Computed values

Calculations on CrVO4-type InPO4 in Cmcm with DFT-HSE06 yield a computed direct band gap of 4.76 eV, a crystallographic density D$_x$ of 4.73 g/cm3 and a formation energy ΔE$_{cp}$ relative to the most competing phases of -50 meV per atom. Measurements on it find a density of 4.9 g/cm³.

With DFT-r2SCAN, we obtain for KSr2NF2 in P-3m1 a bulk modulus K of 51 GPa.

Calculations on the (210) surface of SrTa2O6 in P4/m with DFT-r2SCAN yield a surface energy per unit area of 1.27 J/m^2.

Calculations on Mg$_5$Ba$_5$Li$_4$K$_6$H$_{30}$ in I-4 with DFT-r2SCAN yield a mean atomic volume of 14.2 Å3/atom.

Calculations on BeMgTe$_2$ in I-42d with a search for surface states (r2SCAN+rVV10) (remark: may differ on a face or cut of like energy) yield a computed energy range of the band gap covered by surface states of 0.00 eV, a computed extension of filled surface states into the gap from the valence band edge of 0.00 eV and a computed intrusion of empty surface bands into the bulk gap of 0.00 eV.

Calculations on Zr4PbB2N2 in P-6m2 with DFT-PBEsol yield a mean atomic volume of 13.7 Å3/atom.

With DFT-r2SCAN, we obtain for GaPbF$_7$ in P2$_1$ a crystallographic density D$_x$ of 6.00 g/cm3, a formation energy ΔE$_{cp}$ relative to the most competing phases of 37 meV per atom and an E$_{coh}$ of 3.71 eV atom⁻¹.

With DFT-r2SCAN, we obtain for the (100) surface plane of Mg$_7$PbAg$_{16}$Ge$_8$Se$_{32}$ in P-4 a surface energy per unit area of 0.37 J/m^2.

Calculations on RuO$_3$ in P4$_2$/m with DFT-r2SCAN yield a crystallographic density D$_x$ of 3.83 g/cm3 and an E$_{coh}$ of 4.49 eV atom⁻¹.

Calculations on the neutral point defect $\mathrm{v_{O}}$ in ZrHgO$_3$ in R-3c (under oxygen-rich conditions) with DFT-r2SCAN yield a ΔE$_f$ of 2.87 eV.

With DFT-r2SCAN, we obtain for Ga$_2$MgNd in I4$_1$/amd a crystallographic density D$_x$ of 5.74 g/cm3, a formation energy ΔE$_{cp}$ relative to the most competing phases of 29 meV per atom and a DOS at the Fermi level of 0.43 per eV per atom.

Calculations on the (001) surface plane of Ta$_4$Zr$_4$C$_7$ in I4/mmm with RPBE yield a RPBE E$_{ad}$(CO) of -0.99 eV.

With DFT-r2SCAN, we obtain for the (100) surface of wurtzite-derived Zn2SbN3 in Cmc21 an ionization energy of 5.79 eV.

Calculations on TaBiCa$_2$O$_6$ in R3 with DFT-r2SCAN yield a mean atomic volume of 14.1 Å3/atom.

With DFT-HSE06, we obtain for BaCN2 in I4/mcm a computed direct band gap of 4.03 eV and a computed band gap with SOC of 3.86 eV.

With DFT-r2SCAN, we obtain for the (010) surface plane of W$_2$HfB$_3$ in Cmcm a surface energy per unit area of 3.28 J/m^2.

Calculations on ZrRh3Au2 in P-3m1 with DFT-r2SCAN yield a net magnetic moment μ of 0.00 μ_B/atom.

Calculations on Fe$_3$MnN$_5$ in P3m1 with DFT-r2SCAN yield a computed energy band gap of 0.00 eV.

With DFT-HSE06, we obtain for Sr3CoNbO7 in Aea2 a mean atomic volume of 13.4 Å3/atom.

With DFT-r2SCAN, we obtain for the (311) surface plane of Li$_6$O$_2$Te in Fd-3m a surface energy per unit area of 0.65 J/m^2.

Calculations on Mg2GaF7 in P42/mnm with DFT-r2SCAN yield a net magnetic moment μ of 0.00 μ_B/atom.

Calculations on Mg$_8$YSr$_2$NaN$_8$ in C2/m with DFT-r2SCAN yield an ion-clamped dielectric constant (r²SCAN) of 5.37.

With the study of doping limits (r2SCAN+rVV10, against HSE06's band edges), we obtain for MgAg$_2$GeTe$_4$ in I-42m an n-type Fermi-level limit below E$_C$ of 0.37 eV and a p-type pinning energy relative to the VBM of -0.04 eV.

With DFT-r2SCAN, we obtain for YThFeCo3Al2 in Pmma an E$_{form}$ of -0.27 eV atom⁻¹.